DFT results

When monoclinic Tl3Y2PuS6 (No. 12) is calculated with r2SCAN+rVV10, the mean Bader basin volume (Tl) is 29.7 Å³, the mean Bader basin volume (Y) is 14.5 Å³, the mean Bader basin volume (Pu) is 20.4 Å³ and the mean Bader basin volume (S) is 29.2 Å³.
When Y2CoZn3 (Cm) is calculated with r²SCAN, the mean Bader basin volume (Y) is 16.3 Å³, the mean Bader basin volume (Co) is 20.7 Å³ and the mean Bader basin volume (Zn) is 20.4 Å³.
When YbBeF4 (P21/c) is calculated with r²SCAN, the mean Bader basin volume (Yb) is 14.5 Å³, the mean Bader basin volume (Be) is 1.3 Å³ and the mean Bader basin volume (F) is 13.6 Å³.
We ran r2SCAN+U on rhombohedral Ni2PdTiO6 (No. 146) and found that its mean Bader basin volume (Ni) is 8.7 Å³, its mean Bader basin volume (Pd) is 10.8 Å³, its mean Bader basin volume (Ti) is 7.0 Å³ and its mean Bader basin volume (O) is 11.1 Å³.
We ran r²SCAN on hexagonal CaPtAs (No. 187) and found that its mean Bader basin volume (Ca) is 13.5 Å³, its mean Bader basin volume (Pt) is 27.2 Å³ and its mean Bader basin volume (As) is 23.3 Å³.
We ran r2SCAN+rVV10 on BaTiSe3 (P63/mmc) and found that its mean Bader basin volume (Ba) is 27.3 Å³, its mean Bader basin volume (Ti) is 9.4 Å³ and its mean Bader basin volume (Se) is 30.6 Å³.
When hexagonal ScHfN2 (No. 194) is calculated with r²SCAN, the mean Bader basin volume (Sc) is 9.6 Å³, the mean Bader basin volume (Hf) is 10.6 Å³ and the mean Bader basin volume (N) is 13.0 Å³.
When monoclinic Na2ZrTeSe2 (No. 12) is calculated with r2SCAN+rVV10, the mean Bader basin volume (Na) is 9.6 Å³, the mean Bader basin volume (Zr) is 14.1 Å³, the mean Bader basin volume (Te) is 45.7 Å³ and the mean Bader basin volume (Se) is 37.9 Å³.
We ran r²SCAN on Ca3Ag2Al4 (C2/m) and found that its mean Bader basin volume (Ca) is 14.4 Å³, its mean Bader basin volume (Ag) is 31.5 Å³ and its mean Bader basin volume (Al) is 24.5 Å³.
When monoclinic ordered ZnSnAs0.5P1.5 (No. 5) is calculated with r²SCAN, the mean Bader basin volume (Zn) is 15.1 Å³, the mean Bader basin volume (Sn) is 22.6 Å³, the mean Bader basin volume (As) is 29.1 Å³ and the mean Bader basin volume (P) is 27.1 Å³.
When BaCaAg4In2 (R-3m) is calculated with r²SCAN, the mean Bader basin volume (Ba) is 30.6 Å³, the mean Bader basin volume (Ca) is 15.1 Å³, the mean Bader basin volume (Ag) is 26.8 Å³ and the mean Bader basin volume (In) is 27.7 Å³.
We ran r2SCAN+rVV10 on triclinic C16H6F10N2 (No. 2) and found that its mean Bader basin volume (C) is 8.0 Å³, its mean Bader basin volume (H) is 6.1 Å³, its mean Bader basin volume (N) is 15.0 Å³ and its mean Bader basin volume (F) is 15.2 Å³.